Formula, Space group, Case, Functional, Remark, Result
CrGa₃, I4/mmm, -, PET-OMat-S (machine-learned potential), not the ground state, bulk modulus 76 GPa
CaLa₂O₄, Fd3̄m, -, SevenNet-0 (machine-learned potential), -, volume 18.8 Å³/atom
HfS₆SnTa, Cm, -, r2SCAN+rVV10, -, lattice constant a 18.99 Å; lattice constant b 3.547 Å; lattice constant c 5.857 Å; density 5.644 g/cm³; mean distance to the nearest neighbour 2.496 Å; β of the conventional cell 90.57 °
zinc blende MgSe, F4̄3m, under +3.38% shear between [001] and [110], PBEsol+D3(BJ), -, mean electron effective mass 0.19 m_e
Cu₆Sn, R3̄m, +2.25% isotropic strain within the (101̄0) plane, SevenNet-0 (machine-learned potential), -, "energy relative to the unstrained cell 0.207 meV/atom; mean in-plane stress, positive in tension 0.726 GPa"
AlPd₂Sn, P2₁/c, -1.6% axial strain in the [001] direction, HSE06, -, "density of states within about 0.4 eV of the Fermi level 0.220 states/eV per atom; energy relative to the unstrained cell 1.609 meV/atom; uniaxial stress, positive in tension -1.825 GPa"
P₂Rh₂Y, P4/nmm, -, rMS-RPBEl, -, volume 15.9 Å³/atom
Cd₂MgTe₃, Cc, -0.5% axial strain in the [010] direction, r²SCAN, -, mean electron effective mass 0.14 m_e
C₁₀H₉NO₂, P2₁, pressurized to 4 GPa, r2SCAN+D3(BJ), -, lattice constant a 7.186 Å; lattice constant b 3.789 Å; lattice constant c 12.84 Å; density 1.674 g/cm³; mean distance to the nearest neighbour 1.146 Å; shortest distance from O to its first shell of neighbours 1.209 Å
Ga₂Mn₂Sm, I4/mmm, -, SevenNet-0 (machine-learned potential), not the ground state, formation energy -0.29 eV/atom
Nb₃S₆W, R3, -, PET-OMAD-S (machine-learned potential), -, shear modulus (Hill average) 77.48 GPa; Young's modulus (Hill average) 195.2 GPa; elastic constant C11 188.7 GPa; elastic constant C12 80.49 GPa; elastic constant C13 109.7 GPa; elastic constant C33 274.1 GPa
1T-S₂V, -, "(101̄0)-plane biaxial strain: -1.5%, cell clamped out of plane", LDA, -, density of states within about 0.2 eV of the Fermi level 0.700 states/eV per atom; mean Fermi velocity 3.314 10⁵ m/s